crystal	space group	system	method	remark	result
strontium hafnium phosphide (SrHfP₂)	R3m, rhombohedral	(112̄0) face, 9.6 Å slab	HSE06	doubtful: it includes the strain energy of another functional's geometry	surface energy 1.02 J/m²
Hf2Au2In	P42/mnm	Sn substituting for In, 1 in 8	PET-OMat-S (machine-learned potential)	-	substitution energy 0.13 eV
TiSiC2	Pmc21	(110) surface, 11.4 Å film	HSE06	-	calculated smallest direct gap 1.614 eV
B2 NiMn	Pm-3m	Zn substituting for Mn, 25% Zn	AM05	-	density of states within about 0.4 eV of the Fermi level 0.720 states/eV per atom; spin polarisation near the Fermi level -30.23 %; net spin moment of the cell 13 μB; largest spin moment on one atom 3.256 μB